Calculated properties

We ran r2SCAN+rVV10 on InSiS3 (P-31m) and found that its density is 3.63 g/cc, its E_compound − E_competing phases is -1 meV atom⁻¹ and its E_coh is 4.07 eV atom⁻¹. When LaBiAl2S6 (Pmn21) is calculated with r²SCAN, the volume per atom is 23 A^3/atom. When SrSbO₃ (R3̄) is calculated with HSEsol, the E_f is -2.1 eV atom⁻¹. When CuN3 (I41/amd) is calculated with HSE06+D3, the volume per atom is 13 A^3/atom. We ran r²SCAN on LuCu6Ta7O22 (R-3) and found that its calculated E_g (direct) is 1.72 eV. When Bi₂CoMnO₆ (C2/c) is calculated with r2SCAN+U, the calculated E_g (direct) is 1.42 eV and the bandgap calculated with spin–orbit coupling (SOC) is 1.24 eV. We ran r²SCAN on GaPON₂ (Cc) and found that its density is 3.83 g/cc, its E_compound − E_competing phases is -73 meV atom⁻¹ and its E_coh is 4.84 eV atom⁻¹. We ran HSE06 on KNaLiAs (P21/m) and found that its calculated E_g (direct) is 1.01 eV. We ran HSE06 on Cr2PN3 (Cmc21) and found that its calculated E_g (direct) is 2.13 eV. We ran r²SCAN on Cu11Zn3GeS15 (Cm) and found that its ΔR between polarizations at 555 nm is 1 points. We ran the bands' velocities (r2SCAN, with PBEsol's spin-orbit correction) on HfAl3 (I4/mmm) (spin-orbit: if heavy) and found that its bare plasma frequency from the r2SCAN functional, after any correction for spin-orbit effects is 4.46 eV. We ran r²SCAN on ScTiTaMoC₄ (P6₃mc) and found that its density is 7.98 g/cc, its E_compound − E_competing phases is 8 meV atom⁻¹, its E_coh is 7.32 eV atom⁻¹ and its Fermi-level density of states is 0.08 per eV per atom. When Rb₄Pd (Pmmn) is calculated with r2SCAN+rVV10, the density is 2.24 g/cc, the E_compound − E_competing phases is 70 meV atom⁻¹, the E_coh is 1.48 eV atom⁻¹ and the Fermi-level density of states is 0.59 per eV per atom. In the lab, ZnSe (F-43m) shows a formation enthalpy of -163 kJ/mol (298 K). We ran r²SCAN on zinc(II) selenide (ZnSe) (P4₂/mnm) and found that its E_f is -0.8 eV atom⁻¹. We ran a fit to the RPA's screening (on r2SCAN's bands) on CH₂B₃N₃ (Pmm2) and found that its range-separation parameter μ is 1.40 Å⁻¹. We ran r²SCAN on CaCu₆O₈ (Fm3̄m) and found that its CIE 1976 a,b chroma is 15, its L* is 53, its CIELAB red–green component is 10, its color coordinate b* is -11, its minimum plasma frequency over polarization directions is 1.16 eV and its ratio of the two largest principal plasma energies (smaller/larger) is 0.74. We ran r2SCAN+rVV10 on Sr4Bi3Br (Pm-3m) and found that its volume per atom is 38 A^3/atom. We ran HSE06 on LaYScAlO₆ (P2₁) and found that its volume per atom is 12 A^3/atom. In the lab, HfSiO4 (phase not stated) shows an electronic permittivity of 3.8. When hafnium orthosilicate (HfSiO₄) (I4₁/amd) is calculated with r²SCAN, the ε_∞ is 3.71, the minimum optical phonon frequency at q = 0 is 144 cm-1 and the frequency of the highest optical mode at the Γ point (LO–TO splitting included) is 1110 cm-1. When a PtGa₅(100) slab (I4/mcm) is calculated with r²SCAN, the specific surface energy is 0.8 J/m2. When Cu4ZnTa2SbO12 (P1) is calculated with r2SCAN+U, the largest atomic magnetic moment is 0.69 μB, the J_s is 0.00 T and the energy gain of the FM state over the most stable alternative spin configuration is -3.7 meV per magnetic atom. We ran r2SCAN+rVV10 on CsYMgS₃ (Cmcm) and found that its calculated band gap is 3.3 eV. We ran r2SCANh on Pt₃SnO₈ (P2₁/c) and found that its volume per atom is 11 A^3/atom. When an In₈GeO₈(110) slab (Fm3̄m) is calculated with PBEsol, the workfunction is 4.5 eV. We ran r²SCAN on 2H-AgNiO2 (P63/mmc) and found that its net magnetic moment μ is 0.2 Bohr magnetons per atom. We ran r2SCAN+U on NaAgCu₂O₄ (P1̄) and found that its density is 5.85 g/cc and its E_compound − E_competing phases is 49 meV atom⁻¹. When Ru2Te5 (Pbcn) is calculated with r2SCAN+rVV10, the E_f is -0.3 eV atom⁻¹. We ran G₀W₀@PBEsol on Fe₃Co₃Ni₂ (R3̄m) (start: PBEsol) and found that its electron lifetime at 2 eV (G0W0 on PBEsol) is 2.8 fs, its electron IMFP at 2 eV from PBEsol-based G0W0 is 1.9 nm, its G0W0/PBEsol hot-hole lifetime at 2 eV is 2.9 fs, its hole inelastic mean free path at 2 eV (G0W0 on top of PBEsol) is 0.5 nm, its electron IMFP at 5 eV from PBEsol-based G0W0 is 1.2 nm and its majority-to-minority electron IMFP ratio λ↑/λ↓ at 2 eV from G₀W₀ with a PBEsol starting point is 18.8. We ran r²SCAN on OsAl₂ (I4/mmm) and found that its density is 9.79 g/cc, its E_compound − E_competing phases is -87 meV atom⁻¹ and its E_coh is 5.73 eV atom⁻¹. We ran r2SCAN+rVV10 on TlPb₄LaSe₆ (I4₁/amd) and found that its net magnetic moment μ is 0.0 Bohr magnetons per atom. We ran anisotropic Eliashberg theory in r2SCAN on Cs₃Ag (P6₃/mcm) (spin-orbit: if heavy) and found that its r2SCAN superconducting critical temperature from the anisotropic Eliashberg equations with any spin–orbit coupling (SOC) correction applied is 0.0 K. Experimentally, Cs2Cd3Te4 (phase not stated) has a density of 5.54 g/cm³. We ran r²SCAN on Cs₂Cd₃Te₄ (Ibam) and found that its density is 5.21 g/cc, its E_compound − E_competing phases is -26 meV atom⁻¹ and its E_coh is 2.41 eV atom⁻¹.